Calculated properties

[HSE06 on r2SCAN geometries] low-density a-InGaZnO4 (ρ = 5.24 g/cm³), H atom (neighbours Ga at 1.52 Å (which has 3 O), Zn at 1.94 Å (4 O); nearest O at 2.05 and 2.73 Å) at an O vacancy holding one H (charge -1; as H on metal; the missing O was bonded to 1 In, 2 Ga and 1 Zn; nearest metals Zn at 1.6 Å, In at 2.0 Å, Ga at 2.3 Å, In at 3.2 Å and Ga at 3.4 Å) (remark: such values missed their lab check, which had only other elements; a learned potential made the glass; it may ionize in a larger cell; metals trap two of the electrons, and in HSE06 such forms are almost never as stable as charge +1): quadrupole coupling C_Q of ²H = 0.085 MHz, field-gradient asymmetry η = 0.21